First-principles data

compound, case, functional, remark, log10 of the ratio of the uptake rate on Cu(111) to that on ZrO2 at 150 °C
adsorbate-free Cu(111) paired with hydroxylated monoclinic-phase ZrO2(-111) bearing 4.5 bridging OH per square nanometre, "initial uptake of tetrakis(dimethylamido)zirconium after the inhibitor bis(dimethylamino)dimethylsilane (100 Pa; a full layer wherever it stays), precursor gas at 10 Pa", transition-state theory on rev-vdW-DF2//r2SCAN+rVV10 (no better than guessing on published processes), "this method missed its lab check on sticking probabilities; first steps on ideal surfaces, not a film's selectivity; this approach missed its lab check on selectivity; uptake on Cu(111) may be too high; uptake on ZrO2 may be too low", 55.9